DFT results

Compound, Symmetry, System, Theory, Theoretical band gap [eV]
CaGa2SiN4, I-42m, "(100) surface, 12.3 Å film", TASK, 1.55
Cu2InAlS2Se2, "C2, #5", "(100) surface plane, 11.0-Å-thick slab", DFT (LDA), 0.91
Hf3NbN4, "R-3m, #166", -, optPBE-vdW, 0.00
La2Ag2SiSn, "P3m1, #156", "(11-20) surface plane, 9.3-Å-thick slab", hybrid DFT (HSE06), 0.00
LaRh2SbAs, "P4/nmm, #129", -, MS1, 0.00
ordered In0.25Ga0.75Se, "Pm-3m, #221", -, GAM, 0.00
FeGaAl, "I4mm, #107", -, MGGAC, 0.64
Pt2GeSi2, "P2_1/m, #11", "(100) surface plane, 11.9-Å-thick slab", DFT (r2SCAN), 0.00